First-principles data

Compound, Space group, Case, Method, Result
MgBe2N2, P-3m1, -, r2SCAN meta-GGA, c33 434.2 GPa; c44 171.4 GPa; Poisson's ratio from the Hill-averaged bulk and shear moduli 0.148; longitudinal sound speed in the polycrystalline material 11.95 km/s; S-wave velocity of the polycrystalline material 7.680 km/s; θD^el 1278 K
ordered Cd₀.₅Mg₀.₅S, "Pmn2₁, no. 31", +2.4% axial strain along [001] at fixed cross-section, r2SCAN meta-GGA, total (electronic + ionic) dielectric constant 8